First-principles data

Q: What does DFT-r2SCAN give for Pb2HgSr4 [No. 166] (remark: doubtful)?
A: The electron band mass is 0.40 m_e.

Task: estimate the SevenNet-l3i5+D3(BJ) (machine-learned potential) result for AlGa2InSb4 [No. 42].
Answer: relative energy E_rel (reference: I-4 ordering) 0.548 meV per atom

Q: What does DFT-r2SCAN give for Mg4SSe2Te [No. 21] (uniaxial [001] strain of -1.6%)?
A: The a-axis length is 6.021 Å, the length of lattice vector b is 18.16 Å, the c is 11.77 Å, the density ρ is 3.212 g/cm3, the average nearest-neighbor distance is 2.536 Å and the minimum first-shell distance around S is 2.467 Å.

Q: What does MGGAC give for Fe3CrTe4 [No. 215]?
A: The net spin moment is 1.2 μB/atom.

Task: estimate the r2SCAN+rVV10 result for InSnCrF6 [P3] (remark: doubtful).
Answer: bulk modulus K 25 GPa

Q: What does DFT-r2SCAN give for ScSrS2 [No. 166] (using the CaScS2 cell parameters)?
A: The Debye temperature from elastic wave velocities is 471.5 K.

Q: What does DFT-r2SCAN give for Al4BAs4Sb [R3m]?
A: The ΔEf is -0.3 eV/atom.

Task: estimate the BLYP+D3(BJ) result for LuInTe3 [Cmc21] (remark: doubtful: it includes the strain energy of another functional's geometry).
Answer: ΔEf -0.8 eV/atom

Task: estimate the DFT-HSE06 result for MgCrIn4Se8 [R3m].
Answer: average DOS within approximately ±0.4 eV of the Fermi level 0.133 states/eV per atom, spin polarization near the Fermi level 45.77 % and maximum spin magnetic moment on a single atom 3.498 μB

Q: What does DFT-r2SCAN give for Cd6Mg2Sr [No. 71]?
A: The cell volume per atom is 24 Å^3/atom.

Task: estimate the DFT-PBEsol result for Ni4PdPtRu2 [No. 25].
Answer: cell volume per atom 12 Å^3/atom

Task: estimate the MVS result for TiWO4 [No. 109] ((001) biaxial strain, ε∥ = +2.4%, ε⊥ = 0) (remark: doubtful: the average over energy may be far from the value at the Fermi level itself, and can even change the other way).
Answer: average DOS within approximately ±0.4 eV of the Fermi level 0.514 states/eV per atom